First-principles data

According to r²SCAN+rVV10, S-site-doped 2H-WS2 (P63/mmc) with an atomic ratio Ge/(S + Ge) of 2.08% (7.7×10²⁰ cm⁻³) (bulk layered crystal, periodic array of neutral dopants, at the undoped r2SCAN+rVV10 lattice, a competing form, site symmetry 3m) (remark: not checked against measurements) has an energy relative to the preferred configuration with 3m site symmetry of 0.01 eV, a mean Ge nearest-neighbour bond length of 2.500 Å and a displacement of the Ge atom from its ideal lattice site of 0.14 Å.
At the DFT (r2SCAN) level, bulk ZnO (P63mc) in which germanium occupies 2.78% of the zinc positions (impurity density 1.2×10²¹ cm⁻³) (periodic array of neutral dopants, at the undoped r2SCAN lattice, a competing form, site symmetry m) (remark: not checked against measurements) shows an energy relative to the preferred configuration with 3m site symmetry of 0.27 eV, a mean Ge nearest-neighbour bond length of 2.120 Å, a d_min(Ge–NN) of 1.923 Å, a d_max(Ge–NN) of 2.686 Å and a displacement of the Ge atom from its ideal lattice site of 0.21 Å.